Within PBE0@PBE, the hexagonal C2SiZr (11-20) surface in P63mc, #186 (8.2 Å film) is found to have an electron affinity of 2.05 eV.